Si5CGe4 in I-4, neutral Si-on-Ge antisite, 40-atom cell, from the pure elements by DFT (LDA) (remark: doubtful: it includes the strain energy of another functional's geometry) → formation energy 0.0 eV
InGa5P3As3 in P3m1, neutral Ga vacancy (site 5 of 5), 36-atom cell, from the pure elements by r2SCAN+D3(BJ) (remark: doubtful) → formation energy 3.8 eV
Hf3ZrS7Te in Pm, neutral H interstitial, 24-atom cell, from the pure elements by DFT (LDA) (remark: doubtful: it includes the strain energy of another functional's geometry) → formation energy 0.3 eV
Hf$_{3}$ZrNb$_{2}$N$_{6}$ in P$\bar{6}$m2, #187, neutral Hf vacancy defect (site 2 of 2), pure-element reservoirs, 48-atom supercell by DFT-HSE06 (remark: doubtful: it includes the strain energy of another functional's geometry) → formation energy 3.5 eV
TiSiC$_{2}$ in P$\bar{4}$m2, #115, neutral Si vacancy defect, pure-element reservoirs, 32-atom supercell by MACE-MPA-0+D3(BJ) (machine-learned potential) → formation energy 5.5 eV
Hf$_{2}$RhAu$_{3}$ in P4mm, #99, neutral Rh-on-Au antisite defect (next to 5 Au and 5 Hf), pure-element reservoirs, 24-atom supercell by DFT-r2SCAN (remark: doubtful) → formation energy -0.7 eV
InAl$_{5}$As$_{6}$ in C2, #5, neutral As vacancy defect (next to 4 Al), pure-element reservoirs, 48-atom supercell by DFT-r2SCAN → formation energy 4.6 eV
ordered Sb$_{2}$Se$_{1.5}$Te$_{1.5}$, neutral Te vacancy defect (site 1 of 3) in a sheet, pure-element reservoirs, 20-atom supercell by DFT-PBEsol → formation energy 1.3 eV
Rb$_{2}$Po$_{3}$ in Cc, #9, neutral Po vacancy defect (site 1 of 3), in the rubidium-rich limit, using a cell of 30 atoms by DFT (LDA) (remark: doubtful: it includes the strain energy of another functional's geometry) → formation energy -0.1 eV
ordered InP$_{0.5}$Sb$_{0.5}$ in P$\bar{3}$m1, #164, neutral P vacancy defect (site 1 of 2), pure-element reservoirs, 36-atom supercell by DFT-r2SCAN (remark: doubtful) → formation energy 0.9 eV
Ti$_{2}$MoAl$_{5}$ in P4/mmm, #123, neutral Mo-on-Ti antisite defect (site 2 of 2), pure-element reservoirs, 32-atom supercell by rev-vdW-DF2 (remark: doubtful: it includes the strain energy of another functional's geometry) → formation energy 0.5 eV
Mg$_{3}$Al$_{2}$Se$_{6}$ in R3, #146, neutral Se vacancy defect (site 1 of 4), pure-element reservoirs, 33-atom supercell by DFT-PBEsol → formation energy 3.5 eV
Sb$_{3}$Se$_{4}$ in R$\bar{3}$m, #166, neutral Sb vacancy defect (site 1 of 2), in the selenium-rich limit, using a cell of 49 atoms by PET-OMat-S (machine-learned potential) (remark: doubtful: it includes the strain energy of another functional's geometry) → formation energy -1.6 eV
ordered PbS$_{0.25}$Se$_{0.75}$ in P4/mmm, #123, neutral interstitial Se, pure-element reservoirs, 32-atom supercell by DFT-PBEsol → formation energy 1.5 eV
YRh4Si2 in P42/mnm, neutral Y vacancy, 28-atom cell, from the pure elements by DFT-r2SCAN → formation energy 4.8 eV
CrPt$_{3}$ in I4/mmm, #139, neutral Pt-on-Cr antisite defect, in the chromium-rich limit, using a cell of 32 atoms by PET-OMat-S (machine-learned potential) → formation energy 1.0 eV
SrPdTe in P$\bar{6}$m2, #187, neutral Sr vacancy defect (site 1 of 2), pure-element reservoirs, 36-atom supercell by DFT-PBEsol → formation energy 3.2 eV
Pb$_{7}$S$_{4}$Se$_{3}$ in C2/m, #12, neutral S-on-Se antisite defect (site 1 of 2), pure-element reservoirs, 42-atom supercell by PET-OMAD-S (machine-learned potential) → formation energy 0.0 eV
AgCu$_{2}$ in C2/m, #12, neutral Cu vacancy defect (site 3 of 3), in the silver-rich limit, using a cell of 36 atoms by DFT-r2SCAN → formation energy 1.0 eV
CaAsN in P2$_{1}$/m, #11, neutral As vacancy defect, pure-element reservoirs, 48-atom supercell by PBEsol+D3(BJ) (remark: doubtful: it includes the strain energy of another functional's geometry) → formation energy 3.3 eV
Mg2ScAu4Al in R-3m, neutral Sc-on-Mg antisite, 32-atom cell, from the pure elements by DFT-PBEsol → formation energy -0.6 eV
CsAsH in C2/m, #12, neutral As vacancy defect, pure-element reservoirs, 54-atom supercell by DFT-PBEsol → formation energy 1.8 eV
Sn$_{2}$PtS$_{2}$Se$_{4}$ in P3m1, #156, neutral Se vacancy defect (site 3 of 4), pure-element reservoirs, 63-atom supercell by revTPSS (remark: doubtful: it includes the strain energy of another functional's geometry) → formation energy 2.2 eV
NbW$_{3}$S$_{2}$Se$_{6}$ in Imm2, #44, neutral Se vacancy defect (site 1 of 3), pure-element reservoirs, 24-atom supercell by DFT (LDA) (remark: doubtful: it includes the strain energy of another functional's geometry) → formation energy 2.9 eV